DFT results

copper chromium aluminum telluride (CuCr4AlTe8) in F-43m
functional: MACE-MPA-0 (machine-learned potential)
V/N: 26.5 Å3/atom